Simulation summary

transition-state theory on rev-vdW-DF2//r2SCAN+rVV10 (no better than guessing on published processes) gives the initial uptake of tricarbonyl(trimethylenemethane)ruthenium after the inhibitor 3-hexyne (100 Pa; a full layer wherever it stays) on clean W(110) surface versus an a-SiO$_{2}$ surface with 4.1 OH groups per nm² (precursor at 10 Pa) (remark: this method missed its lab check on sticking probabilities; first steps on ideal surfaces, not a film's selectivity; one patch of a glass that a learned potential made; the reference surface relaxed to a lower form; the slab has a lower form; this approach missed its lab check on selectivity; uptake on W(110) is rough) a log10 of the relative uptake rate on W(110) versus SiO$_{2}$ at 150 °C of -26.3.